{"compound": "Ba2AlNbO6", "space_group": "Fm-3m", "system": "Mo substituting for Nb, 1 in 4", "method": "r2SCAN+D3(BJ)-ATM", "total magnetization of the cell [Bohr magnetons]": 1, "maximum site-projected spin moment [Bohr magnetons]": 0.629}
{"compound": "AgUBa3S6", "space_group": "R-3c", "system": "substitutional zinc on the silver site, sublattice concentration 1/4", "method": "GGA-PBEsol", "total magnetization of the cell [Bohr magnetons]": 5, "maximum site-projected spin moment [Bohr magnetons]": 1.285}
{"compound": "InSc3S6", "space_group": "R3", "system": "substitutional arsenic on the sulfur site (site 2 of 2), sublattice concentration 1/24", "method": "DFT-LDA", "total magnetization of the cell [Bohr magnetons]": 1, "maximum site-projected spin moment [Bohr magnetons]": 0.639}
{"compound": "AlScO3 perovskite", "system": "substitutional manganese on the aluminum site, sublattice concentration 1/8", "method": "GGA-PBEsol", "total magnetization of the cell [Bohr magnetons]": 4, "maximum site-projected spin moment [Bohr magnetons]": 3.227}
{"compound": "Sn3TiS8", "space_group": "P3m1", "system": "substitutional arsenic on the sulfur site (site 6 of 8), sublattice concentration 1/24", "method": "r2SCAN+D3(BJ)-ATM", "remark": "doubtful: the moment doesn't fit the electron count, so bands are partly filled on this k-mesh", "total magnetization of the cell [Bohr magnetons]": 0.750, "maximum site-projected spin moment [Bohr magnetons]": 0.236}
{"compound": "Sb3AsS6", "system": "neutral vacancy on the arsenic sublattice in a sheet, supercell of 40 atoms", "method": "HSE06 hybrid DFT", "remark": "doubtful", "total magnetization of the cell [Bohr magnetons]": 1}
{"compound": "Ga4As3Bi", "space_group": "C2", "system": "Zn substituting for Ga (next to 2 As and 2 Bi), 1 in 24", "method": "r2SCAN meta-GGA", "remark": "doubtful", "total magnetization of the cell [Bohr magnetons]": 0.250, "maximum site-projected spin moment [Bohr magnetons]": 0.031}
{"compound": "CsScCdCl6", "space_group": "P312", "system": "neutral Cd-on-Cl antisite, 27-atom cell", "method": "GGA-PBEsol", "total magnetization of the cell [Bohr magnetons]": 1, "maximum site-projected spin moment [Bohr magnetons]": 0.171}
{"compound": "Al3In2N5", "space_group": "R3m", "system": "substitutional erbium on the indium site (site 2 of 2), sublattice concentration 1/6", "method": "mTASK", "total magnetization of the cell [Bohr magnetons]": 3, "maximum site-projected spin moment [Bohr magnetons]": 2.839}
{"compound": "Cr2Ti4C3N3", "space_group": "P3m1", "system": "substitutional phosphorus on the carbon site (site 3 of 3), sublattice concentration 1/12", "method": "HSE06 hybrid DFT", "total magnetization of the cell [Bohr magnetons]": 14.64, "maximum site-projected spin moment [Bohr magnetons]": 2.605}
{"compound": "Sr2CuO2Cl", "space_group": "R-3m", "system": "neutral Cl vacancy, 24-atom cell", "method": "TASK", "total magnetization of the cell [Bohr magnetons]": 0.999, "maximum site-projected spin moment [Bohr magnetons]": 0.014}
{"compound": "τ-MnAl", "space_group": "P4/mmm", "system": "Ag substituting for Mn, 1 in 16", "method": "r2SCAN+rVV10", "remark": "doubtful", "total magnetization of the cell [Bohr magnetons]": 40.49}
{"compound": "Ru2As3P", "space_group": "Pm", "system": "Re substituting for Ru (next to 5 As and 1 P), 1 in 8", "method": "r2SCAN-L", "total magnetization of the cell [Bohr magnetons]": 1, "maximum site-projected spin moment [Bohr magnetons]": 0.628}
{"compound": "CsGeO6I", "space_group": "P312", "system": "neutral Li interstitial, 27-atom cell", "method": "r2SCAN+rVV10", "total magnetization of the cell [Bohr magnetons]": 1, "maximum site-projected spin moment [Bohr magnetons]": 0.138}
{"compound": "CaV2O5", "space_group": "Pmmn", "system": "Sb substituting for Ca, 1 in 4", "method": "r2SCAN meta-GGA", "remark": "doubtful", "total magnetization of the cell [Bohr magnetons]": 0.011, "maximum site-projected spin moment [Bohr magnetons]": 1.166}
{"compound": "ilmenite-type ZnGeO3", "space_group": "R-3", "system": "Nb substituting for Ge, 12.5% Nb", "method": "GGA-PBEsol", "remark": "doubtful", "total magnetization of the cell [Bohr magnetons]": 0.481, "maximum site-projected spin moment [Bohr magnetons]": 0.233}
{"compound": "CrInBF6", "space_group": "P1", "system": "substitutional copper on the chromium site, sublattice concentration 1/4", "method": "GGA-PBEsol", "total magnetization of the cell [Bohr magnetons]": 11, "maximum site-projected spin moment [Bohr magnetons]": 3.038}
{"compound": "sinoite (Si2N2O)", "system": "substitutional hydrogen on the oxygen site, sublattice concentration 1/12", "method": "r2SCAN meta-GGA", "total magnetization of the cell [Bohr magnetons]": 1, "maximum site-projected spin moment [Bohr magnetons]": 0.115}
{"compound": "Sn4ZrS6Se4", "space_group": "P3m1", "system": "substitutional phosphorus on the sulfur site (site 4 of 6), sublattice concentration 1/18", "method": "DFT-LDA", "total magnetization of the cell [Bohr magnetons]": 1, "maximum site-projected spin moment [Bohr magnetons]": 0.552}
{"compound": "As2Se3", "space_group": "C2/m", "system": "substitutional ruthenium on the arsenic site (6-fold site), sublattice concentration 1/12", "method": "vdW-DF2", "remark": "doubtful: the moment doesn't fit the electron count, so bands are partly filled on this k-mesh", "total magnetization of the cell [Bohr magnetons]": 0.749, "maximum site-projected spin moment [Bohr magnetons]": 0.374}
{"compound": "AgMg2F5", "space_group": "Cmcm", "system": "neutral oxygen at an interstitial site, supercell of 48 atoms", "method": "r2SCAN meta-GGA", "total magnetization of the cell [Bohr magnetons]": 2, "maximum site-projected spin moment [Bohr magnetons]": 1.163}
{"compound": "IrMnTiGe", "space_group": "F-43m", "system": "neutral vacancy on the iridium sublattice, supercell of 32 atoms", "method": "GGA-PBEsol", "remark": "doubtful: the moment doesn't fit the electron count, so bands are partly filled on this k-mesh", "total magnetization of the cell [Bohr magnetons]": 2.778, "maximum site-projected spin moment [Bohr magnetons]": 2.404}
{"compound": "huntite-type Fe3LaB4O12", "system": "substitutional sulfur on the oxygen site (site 3 of 3), 8.33% S-doped", "method": "r2SCAN meta-GGA", "remark": "not the ground state", "total magnetization of the cell [Bohr magnetons]": 15, "maximum site-projected spin moment [Bohr magnetons]": 4.071}
{"compound": "tetragonal PbO", "system": "substitutional lutetium on the lead site, sublattice concentration 1/16", "method": "MVS", "total magnetization of the cell [Bohr magnetons]": 0.996, "maximum site-projected spin moment [Bohr magnetons]": 0.104}